Calculated properties

| compound | space group | system | functional | remark | result |
|---|---|---|---|---|---|
| B19 WIr | - | - | r2SCAN | not checked against measurements | ρ₀λ product along a (constant mean free path approximation) 6.90 ×10⁻¹⁶ Ω m²; ρλ along the b axis at constant λ 6.90 ×10⁻¹⁶ Ω m²; (ρ₀λ)_c, constant mean free path 9.29 ×10⁻¹⁶ Ω m²; direction-averaged ρ₀λ product (constant mean free path approximation) 7.55 ×10⁻¹⁶ Ω m² |
| CaF2-type PtGa2 | - | - | TASK | not checked against measurements | product of bulk resistivity and electron mean free path, ρ₀λ, for constant mean free path 8.17 ×10⁻¹⁶ Ω m² |
| YNiAl3 | Pnma | r2SCAN structure, axes b < a < c | r2SCAN with spin–orbit coupling | - | ρ₀λ product along a (constant mean free path approximation) 31.7 ×10⁻¹⁶ Ω m²; ρλ along the b axis at constant λ 9.87 ×10⁻¹⁶ Ω m²; (ρ₀λ)_c, constant mean free path 43.7 ×10⁻¹⁶ Ω m²; resistivity × mean free path (constant MFP, based on direction-averaged conductivity) 19.3 ×10⁻¹⁶ Ω m² |
| LaPt | Cmcm | - | r2SCAN | not checked against measurements | ρ₀λ product along a (constant mean free path approximation) 11.5 ×10⁻¹⁶ Ω m²; ρλ along the b axis at constant λ 15.1 ×10⁻¹⁶ Ω m²; (ρ₀λ)_c, constant mean free path 8.53 ×10⁻¹⁶ Ω m²; direction-averaged ρ₀λ product (constant mean free path approximation) 11.1 ×10⁻¹⁶ Ω m² |
| ScNiGa2 | Cmcm | r2SCAN structure, axes a < c < b | PBEsol | - | ρ₀λ product along a (constant mean free path approximation) 11.4 ×10⁻¹⁶ Ω m²; ρλ along the b axis at constant λ 18.2 ×10⁻¹⁶ Ω m²; (ρ₀λ)_c, constant mean free path 20.5 ×10⁻¹⁶ Ω m²; resistivity × mean free path (constant MFP, based on direction-averaged conductivity) 15.6 ×10⁻¹⁶ Ω m² |
| Zr7P4 | C2/m | r2SCAN structure, axes b < c < a | r2SCAN with spin–orbit coupling | - | resistivity × mean free path (constant MFP, based on direction-averaged conductivity) 30.1 ×10⁻¹⁶ Ω m² |
| RbAu5 | P6/mmm | r2SCAN structure | PBEsol | - | ρ₀λ product along a (constant mean free path approximation) 22.6 ×10⁻¹⁶ Ω m²; (ρ₀λ)_c, constant mean free path 14.9 ×10⁻¹⁶ Ω m²; resistivity × mean free path (constant MFP, based on direction-averaged conductivity) 19.3 ×10⁻¹⁶ Ω m² |
| Ta2CrB2 | P4/mbm | r2SCAN structure | r2SCAN with spin–orbit coupling | - | ρ₀λ product along a (constant mean free path approximation) 37.6 ×10⁻¹⁶ Ω m²; (ρ₀λ)_c, constant mean free path 23.9 ×10⁻¹⁶ Ω m²; resistivity × mean free path (constant MFP, based on direction-averaged conductivity) 31.6 ×10⁻¹⁶ Ω m² |
| Ir3Sn7 | Im-3m | r2SCAN structure | r2SCAN | - | product of bulk resistivity and electron mean free path, ρ₀λ, for constant mean free path 147 ×10⁻¹⁶ Ω m² |
| ZrAu4 | Pnma | r2SCAN structure, axes b < a < c | HSE06 | - | ρ₀λ product along a (constant mean free path approximation) 24.7 ×10⁻¹⁶ Ω m²; ρλ along the b axis at constant λ 15.8 ×10⁻¹⁶ Ω m²; (ρ₀λ)_c, constant mean free path 26.8 ×10⁻¹⁶ Ω m²; resistivity × mean free path (constant MFP, based on direction-averaged conductivity) 21.3 ×10⁻¹⁶ Ω m² |
| B2 RhAl | - | r2SCAN structure | PBEsol | - | product of bulk resistivity and electron mean free path, ρ₀λ, for constant mean free path 17.0 ×10⁻¹⁶ Ω m² |
| TiSi2-type TiGe2 | - | with a the shortest axis and c the longest | LAK | not checked against measurements | ρ₀λ product along a (constant mean free path approximation) 12.6 ×10⁻¹⁶ Ω m²; ρλ along the b axis at constant λ 14.6 ×10⁻¹⁶ Ω m²; (ρ₀λ)_c, constant mean free path 15.4 ×10⁻¹⁶ Ω m²; direction-averaged ρ₀λ product (constant mean free path approximation) 14.1 ×10⁻¹⁶ Ω m² |
| LaB6 | Pm-3m | r2SCAN structure | PBEsol | - | product of bulk resistivity and electron mean free path, ρ₀λ, for constant mean free path 16.3 ×10⁻¹⁶ Ω m² |
| Pd7P3 | R-3 | r2SCAN structure | LAK | - | ρ₀λ product along a (constant mean free path approximation) 23.8 ×10⁻¹⁶ Ω m²; (ρ₀λ)_c, constant mean free path 19.0 ×10⁻¹⁶ Ω m²; resistivity × mean free path (constant MFP, based on direction-averaged conductivity) 22.0 ×10⁻¹⁶ Ω m² |
| CsCu4S3 | P4/mmm | r2SCAN structure | r2SCAN with spin–orbit coupling | - | ρ₀λ product along a (constant mean free path approximation) 21.8 ×10⁻¹⁶ Ω m²; (ρ₀λ)_c, constant mean free path 232 ×10⁻¹⁶ Ω m²; resistivity × mean free path (constant MFP, based on direction-averaged conductivity) 31.2 ×10⁻¹⁶ Ω m² |
| SrCu4As2 | R-3m | r2SCAN structure | LAK | - | ρ₀λ product along a (constant mean free path approximation) 31.5 ×10⁻¹⁶ Ω m²; (ρ₀λ)_c, constant mean free path 40.8 ×10⁻¹⁶ Ω m²; resistivity × mean free path (constant MFP, based on direction-averaged conductivity) 34.1 ×10⁻¹⁶ Ω m² |
| B2 MgRh | - | r2SCAN structure | HSE06 | - | product of bulk resistivity and electron mean free path, ρ₀λ, for constant mean free path 7.85 ×10⁻¹⁶ Ω m² |
| Y6Pt13Al4 | Im-3m | r2SCAN structure | LAK | - | product of bulk resistivity and electron mean free path, ρ₀λ, for constant mean free path 29.0 ×10⁻¹⁶ Ω m² |
| L12 Pt3Al | - | r2SCAN structure | r2SCAN | the lattice has imaginary phonons at 295 K in one or more functionals | product of bulk resistivity and electron mean free path, ρ₀λ, for constant mean free path 9.86 ×10⁻¹⁶ Ω m² |
| HfBe2 | P6/mmm | - | RPBE | not checked against measurements; the lattice has imaginary phonons at 295 K in one or more functionals | ρ₀λ product along a (constant mean free path approximation) 10.8 ×10⁻¹⁶ Ω m²; (ρ₀λ)_c, constant mean free path 7.13 ×10⁻¹⁶ Ω m²; direction-averaged ρ₀λ product (constant mean free path approximation) 9.23 ×10⁻¹⁶ Ω m² |
| La7Pt3 | P63mc | r2SCAN structure | LAK | - | ρ₀λ product along a (constant mean free path approximation) 37.5 ×10⁻¹⁶ Ω m²; (ρ₀λ)_c, constant mean free path 26.9 ×10⁻¹⁶ Ω m²; resistivity × mean free path (constant MFP, based on direction-averaged conductivity) 33.1 ×10⁻¹⁶ Ω m² |
| orthorhombic Pd2Sn | - | r2SCAN structure, axes b < a < c | r2SCAN with spin–orbit coupling | - | ρ₀λ product along a (constant mean free path approximation) 14.0 ×10⁻¹⁶ Ω m²; ρλ along the b axis at constant λ 12.2 ×10⁻¹⁶ Ω m²; (ρ₀λ)_c, constant mean free path 18.1 ×10⁻¹⁶ Ω m²; resistivity × mean free path (constant MFP, based on direction-averaged conductivity) 14.4 ×10⁻¹⁶ Ω m² |
| ScRu2 | P63/mmc | - | LAK | not checked against measurements | ρ₀λ product along a (constant mean free path approximation) 14.1 ×10⁻¹⁶ Ω m²; (ρ₀λ)_c, constant mean free path 6.67 ×10⁻¹⁶ Ω m²; direction-averaged ρ₀λ product (constant mean free path approximation) 10.3 ×10⁻¹⁶ Ω m² |
| LiPt3B | P-62m | r2SCAN structure | HSE06 | - | ρ₀λ product along a (constant mean free path approximation) 29.1 ×10⁻¹⁶ Ω m²; (ρ₀λ)_c, constant mean free path 6.36 ×10⁻¹⁶ Ω m²; resistivity × mean free path (constant MFP, based on direction-averaged conductivity) 13.3 ×10⁻¹⁶ Ω m² |